C at the coincidence interface of Cu(111) with Si-terminated 3C-SiC(111), substituting for Cu 0.9 Å from the interface plane, one solute atom per 0.72 nm², matched at 13:9 surface cells, rotated by 13.9°, SiC strained by -1.4% and -1.4% by r²SCAN (remark: not checked against measurements; an idealized interface, with no sites tried inside the SiC) -> energy change on moving the solute from an interstitial site in bulk Cu to the segregation site -0.03 eV
monoclinic Ga2O3, Te incorporated on the O sublattice, charge +1, spin 1/2, on the O site with 3 Ga at a mean 1.91 Å, about Cs symmetry, nucleus: Ga with 4 O at 1.82 to 1.89 Å, 3.12 Å from the atom with the most spin, mean of 2 alike by HSE06 (remark: this charge is never the stable one; the isotropic part lacks core polarization) -> A_iso(⁶⁹Ga) -28.3 MHz, ⁶⁹Ga anisotropic hyperfine parameter b (A∥ = a + 2b) 0.96 MHz
HfO4Zr (Pc, No. 7), interstitial H adjacent to Y incorporated on the Hf sublattice, polar orthorhombic phase, Hf and Zr in alternate (001) planes, charge +1, spin 1/2, about C1 symmetry, nucleus: Y with 8 O at 2.14 to 3.06 Å and 1 H at 2.74 Å, part of the defect, 2.38 Å from the atom with the most spin by DD-PBE0 on HSE06 geometries -> N↑ − N↓ in the atom's Voronoi cell -0.001 electrons
amorphous In-Zn oxide (In:Zn = 1:2), O atom (bonded to 1 In and 3 Zn; 3.52 Å from the defect) at an O vacancy holding one H (charge -1; as H on metal; the missing O was bonded to 2 In and 2 Zn; nearest metals Zn at 1.9 Å, In at 2.1 Å, Zn at 2.4 Å, In at 2.5 Å and Zn at 2.9 Å) by r²SCAN (remark: not checked against measurements; a learned potential made the glass; it may ionize in a larger cell; metals trap two of the electrons, and in HSE06 such forms are almost never as stable as charge +1; includes a lasting rearrangement of the glass; without the cell's charged background, about 0.2 eV higher per unit of positive charge; with the core hole its sign may differ) -> O 1s binding energy shift without final-state effects, relative to the O average in the defect-free film -0.24 eV, O 1s binding energy shift in the initial-state approximation, relative to the same atom without the defect -0.17 eV
TaN (Fm-3m), free-standing 2.2 nm thick (100) film, 10 atomic layers, 300 K, current along [001] by RPBE on rescaled r2SCAN geometries (remark: not checked against measurements) -> ballistic Landauer conductance per width 26.4 G₀/nm, Sharvin conductance per unit cross section GSh/A 0.922 ×10¹⁵ S/m², ballistic conductance per area normalized to the bulk value 0.635, σ/σ_bulk (same constant τ) 0.464
hexagonal La2O3 (P-3m1, No. 164), F incorporated on the O sublattice adjacent to Al incorporated on the La sublattice, charge 0, spin 1/2, on the O site with 6 La at a mean 2.73 Å, about C1 symmetry, nucleus: O with 4 La at 2.33 to 2.39 Å, 2.39 Å from the atom with the most spin by r2SCAN on HSE06 geometries (remark: the cell is far too small for this state; in a test radical the isotropic part was over 25% off the all-electron value) -> isotropic hyperfine interaction with the oxygen-17 nucleus -4.00 MHz, anisotropic ¹⁷O hyperfine coupling constant b (A∥ = a + 2b) -3.93 MHz
adsorbed cyclo[C(CH3)(SiI3)CHCHCHCH] on Si-terminated ZrSi2(021) (lattice setting c < a < b) by rev-vdW-DF2 (remark: this method missed its lab check on binding energies) -> adsorption free energy in the harmonic approximation at 200 °C and 10 Pa 0.30 eV, adsorption free energy in the harmonic approximation at 300 °C and 10 Pa 0.62 eV, adsorption free energy in the harmonic approximation at 400 °C and 10 Pa 0.94 eV
interstitial H in a non-crystalline In-Ga-Zn mixed oxide (In:Ga:Zn = 2:2:1 by moles of metal), 168-atom cell, configuration 4 by HISS + transition-state theory with r2SCAN prefactors (remark: a learned potential made the glass; the activation energy is too high, to judge by measurements) -> log10 of the diffusion pre-exponential factor D0 in cm²/s, charge state +1, 100 to 400 °C -1.7
amorphous Al2O3 with 7.2 OH per nm², band of the O-H stretch of hydrogen-bonded OH bonded to two Al (the lower in wavenumber of 2 such; one mode per cell) at the reacting site before the step O-H* + HfCl4 → O-HfCl3* + HCl, 1.1 nm² cell by GGA-PBEsol (remark: not checked against measurements; one small patch, and a learned potential made the glass; other bonds also changed, which the equation doesn't show; rough, from few k-points) -> IIR per cell (in-plane, x + y) 1400 km/mol
bare W(110), Cl atom (in Cl3Ti; bonded to Ti, and to W of the surface; one of 2 alike) of the adsorbed product of the step TiCl4 → TiCl3* + Cl*, coverage 0.88 per nm² by r2SCAN on r2SCAN+rVV10 geometries (remark: the product may have lower forms) -> ground-state q_Bader(Cl) -0.62 e, net Bader charge of the core-ionized chlorine atom, core-hole charge included -0.07 e, screening electrons gained by the adsorbate with the core hole (Bader count, which overstates charge transfer) 0.61, range (max − min) of Cl 2p3/2 shifts over like atoms in the initial-state approximation 0.17 eV
amorphous mixed oxide of indium, gallium and zinc in the atomic proportions 4:1:1, O atom (bonded to 2 In and 1 Ga; 3.11 Å from the defect) (the lower in coupling of 2 such) at an O vacancy (charge +2; the missing O was bonded to 3 In; nearest metals In at 2.3 Å, In at 2.5 Å, In at 2.8 Å, In at 3.0 Å and In at 3.1 Å) by HSE06 on r2SCAN geometries (remark: such values missed their lab check; a learned potential made the glass) -> ¹⁷O quadrupole coupling constant (C_Q) 5.13 MHz
baddeleyite-type HfO2, Sn incorporated on the Hf sublattice adjacent to La incorporated on the Hf sublattice, most favourable atomic arrangement for each defect charge by DD-r2SCAN (remark: not checked against measurements) -> ΔV_rel (q = -1, EF = EV) 16.3 Å^3, relaxation volume ΔV_rel of the -1 charge state, Fermi energy at the conduction band edge 15.1 Å^3, change in formation energy per unit tensile biaxial strain in the (001) plane for charge state -1 with the Fermi level at the valence band maximum -248 meV/%, strain derivative of the defect formation energy under uniaxial tension along [100], charge state -1, Fermi level at the VBM -138 meV/%
a (101) superlattice of rutile TiO2 and SnO2, 3 and 1 cation planes in turn, stress-free, space group Pc by r2SCAN+rVV10 (remark: not checked against measurements; the rutile cell can't hold a distortion that may lower it) -> O contribution to the valence band maximum 0.98, fraction of Ti character at the bottom of the conduction band 0.96
(2×1)-reconstructed Si(100) carrying one Cl on every dimer atom, etch step Cl(g) → Cl (on its neighbour Si), with none of the surface's bonds parted (the first reaction of Cl• near the Si-Si back bond of (*Si)2(*SiCl)SiCl; doped with As; As in place of a subsurface Si, two bonds from the site), 1.18 nm² surface cell by r2SCAN+rVV10 (remark: not checked against measurements; the product is barely a minimum; without the halogen atom's spin-orbit coupling) -> ΔE from the separated reactants to the product -2.65 eV
gas-phase dissociative electron attachment e⁻ + PH2(hmds) → PH(hmds) + H⁻, hmds: bis(trimethylsilyl)amido by B2GP-PLYP-D3(BJ)//ωB97X-D3(BJ) (remark: not checked against measurements) -> thermochemical threshold at 0 K 2.57 eV
gas-phase ligand-exchange reaction NbI5 + SiH(CH3)3 → NbHI4 + SiI(CH3)3 by PBE0-D3(BJ)//ωB97X-D3(BJ) (remark: not checked against measurements) -> heat of reaction ΔH at 298 K -17.8 kJ/mol
Ge on Hf's site near the interface of monoclinic HfO2(001) on amorphous SiO2, 0.5 Å into the monoclinic HfO2 from interface 2, at a site bonded to 7 O by r²SCAN (remark: one site in one model; includes a wider rearrangement of the stack; the same calculation in HSE06 missed its lab check) -> U_eff (q = 0) 3.64 eV
bare Ir(111) surface, band of the antisymmetric N-C stretch of CH3 bonded to N (mixed with the rock of CH3 bonded to N; the higher in wavenumber of 2 such; one mode per cell) at the reacting site after the step SiMe3* → SiMe2* + Me* (earlier: SiMe3(NMe2) dissociates at its bond to NMe2), cell area 1.0 nm² by GGA-PBEsol (remark: such values missed their lab check in r2SCAN+rVV10; the product may have lower forms) -> harmonic frequency ω 1126 cm^-1
decomposition of HfF* to Hf* and F* on Si-terminated HfSi(210) (b < c < a) by RPBE//rev-vdW-DF2 -> reaction barrier measured from the adsorbed reactant 1.61 eV
H-terminated diamond(100)-(2×1) with one H per dimer atom, etch step (*C)2(*CH)CH + OH(g) → (*C)2(*CH)C• + H2O(g) (OH• taking H), 1.01 nm² surface cell by HSE06-D3(BJ)//r2SCAN+rVV10 (remark: not checked against measurements) -> E_ads before reaction (negative = bound) -0.15 eV, ΔEr from isolated reactants to desorbed products -0.63 eV, ΔE_rxn (separated reactants → adsorbed products, before desorption) -0.94 eV, energy of the desorbed gaseous product relative to its adsorbed state 0.31 eV
Al2Cu (I4/mcm, No. 140), random substitution of copper by rhenium, Cu-site fraction 9%, overall site fraction 2.9/100 by r2SCAN on PBEsol geometries -> N(EF) 0.33 states/(eV atom)
Ga DB backed by three N atoms near the interface of SiO2 with the polar faces of Al0.25Ga0.75N, 0.6 Å into the Al0.25Ga0.75N from interface 1, the metal face, (0001), of Al0.25Ga0.75N against SiO2, total charge 0, reaction: among the atoms of Ga-H + HF, a step that breaks Ga-H and F-H and forms Al-F and H-H by HISS (remark: one path at one site in one model; an end point may not be fully relaxed; the path dips below its start; not checked against measurements) -> initial-state energy EIS referenced to the isolated neutral passivated dangling bond and HF(g) -0.61 eV
amorphous mixed oxide of indium, gallium and zinc in the atomic proportions 1:2:1, Zn atom (bonded to 5 O; 3.79 Å from the defect) at an O vacancy holding one H (charge -1; as H on metal; the missing O was bonded to 1 In and 2 Ga; nearest metals Ga at 1.9 Å, In at 2.0 Å, Ga at 2.5 Å, Zn at 2.7 Å and In at 3.1 Å) by LAK on r2SCAN geometries (remark: such values missed their lab check; a learned potential made the glass; metals trap two of the electrons, and in HSE06 such forms are almost never as stable as charge +1; includes a lasting rearrangement of the glass) -> ⁶⁷Zn quadrupolar coupling constant C_Q -12.3 MHz
pristine Ta(110), C atom (in C6H18HfN3; bonded to 3 H and N; C-N 1.44 Å) of the adsorbed product of the step Hf(NMe2)4 → Hf(NMe2)3* + NMe2*, coverage = 0.81/nm2 by r2SCAN on r2SCAN+rVV10 geometries (remark: the product may have lower forms) -> ground-state q_Bader(C) 0.41 e
pristine Rh(111), ordered monolayer of the amine C4H11N (R-NH2 → RNH2*, R = butyl), 4.6 molecules per square nanometre, with 2 in the computational cell by BEEF-vdW on rev-vdW-DF2 geometries (remark: this kind of calculation missed its lab check; such changes were mostly too negative) -> work function shift relative to the uncoated surface -3.02 eV
Ga dangling bond with three N back-bonds and added NH2 near the SiO2 interface on the polar faces of GaN, depth 0.6 Å in the GaN, Ga-polar (0001) face against SiO2, interface 1 by HSE06 (remark: one site in one model; shallow levels aren't counted; a lower structure may be missing; the passivant also bonds to other atoms; its depth differs with its charge) -> equilibrium charge state with EF = E_VBM of GaN 2 e, stable charge q at the GaN conduction-band edge Fermi level position 0.00 e
MgF2(110), ligand transfer F* + AlCl(CH3)2 → CH3* + AlFCl(CH3), which hands CH3 to a top Mg atom (originally bonded to 5 F), 1.58 nm² cell by transition-state theory on RPBE//r2SCAN+rVV10 (remark: r2SCAN+rVV10 missed its lab check on barriers; a higher saddle may lie on the way; a lower path may exist; the barrier may be largely the molecule's release from another site; the products lie above the transition state; the saddle may be that of another motion) -> log10 of the pseudo-first-order rate constant in s⁻¹ per free site, from the gas at 1 Torr and 350 °C -9.5, log10 of the rate constant (s⁻¹) from the adsorbed state at 150 °C -9.6, log10 of the rate constant (s⁻¹) from the adsorbed state at 250 °C -5.4, log10 of the rate constant (s⁻¹) from the adsorbed state at 350 °C -2.6
5-atom cobalt nucleus on the surface of monolayer MoTe2 by r2SCAN+rVV10 (remark: this method missed its lab check; reactions weren't searched for, so a lower one may exist) -> energy of the configuration with broken surface bonds relative to the lowest-energy intact one -4.44 eV
[Zr(C2H3O2)2(OH)3]- in aqueous media, distorted pentagonal bipyramidal, singlet, ligand bound by 4 carboxyl O; ligand, in any protonation state: acetate by ωB97M-V/SMD//B3LYP-D4 with no outer waters -> HOMO energy -10.447 eV, lowest unoccupied MO energy (orbital may be spatially diffuse) 0.777 eV, implicit-solvent free energy of solvation -290.6 kJ/mol, μ about the COM 5.99 D
otherwise adsorbate-free Ge(001)-(2×1), reaction SiH2Cl* → SiHCl* + H* (decomposition of an adsorbed fragment; the group's H moves to a surface Ge atom that is bonded to its site, and its Si atom bonds to a surface Ge atom that is bonded to its site) at neighbouring atoms of two dimers in one row (Ge-SiH2Cl and Ge-Cl), 2.56 nm² surface cell by rev-vdW-DF2//r2SCAN+rVV10 (remark: r2SCAN+rVV10 missed its lab check on barriers; a state with two lone dangling bonds may have a lower, spin-polarized form; the reference surface relaxed to a lower form) -> forward activation energy 0.76 eV
clean Ge(001)-2x1 with its in-plane lattice constant changed by −3.0%, neutral Sn atom on Ge's site, 1.20 nm² surface cell by r2SCAN+rVV10 (remark: includes a rearrangement of the surface) -> mean nearest-neighbour Sn–host distance in the third atomic layer, below a dimer row 2.79 Å, mean Sn–host bond length in the fourth atomic layer (under a dimer row) 2.57 Å
ZB InP, Mn incorporated on the In sublattice, charge -1, spin 5/2, about Td symmetry, nucleus: Mn with 4 P at 2.48 Å, part of the defect and with the most spin by HSE06 (remark: transition-metal guests' couplings missed their lab check; the orbital term is left out, and may be large) -> principal value of A(⁵⁵Mn) with the smallest absolute value -78.5 MHz, manganese-55 hyperfine tensor eigenvalue with the second-largest absolute value -78.5 MHz, strongest principal component of the manganese-55 hyperfine interaction -78.5 MHz, core-polarization contribution to the ⁵⁵Mn isotropic hyperfine constant -226 MHz